formula	symmetry	system	method	remark	result
monoclinic Ga2YN3	Cm	P = 7.5 GPa	HSE06@PBE	-	theoretical E_gap 2.57 eV
WNbO4	Cmmm	-	revPBE	-	electronic DOS in a window of about ±0.2 eV centered on the Fermi energy 0.519 states/eV per atom
tetragonal AlRuLa2O6	P4/mmm	P = 9 GPa	rev-vdW-DF2	-	electronic DOS in a window of about ±0.2 eV centered on the Fermi energy 0.346 states/eV per atom; maximum atom-resolved spin moment 0.001 μ_B
α-germanium nitride	-	-	DFT (LDA)	-	average volume per atom 12.3 A^3/atom
trigonal YbMn2SbBi	P3m1	-	DFT (PBEsol)	4f moments left out	net spin moment 0.00 μB per atom
NbTiN2Br2	P-6m2	-	PET-OMat-S (machine-learned potential)	doubtful: it relaxed to a cell whose proportions differ from the given one's by over 8%	ΔHf -0.67 eV/atom
SnSSe	-	nanosheet	DFT (PBE)	doubtful	electron effective mass m* 0.34 m_0
Mg6S5Te	P3m1	-	MACE-MPA-0 (machine-learned potential)	without LO-TO splitting	highest optical phonon frequency at Γ 367 cm-1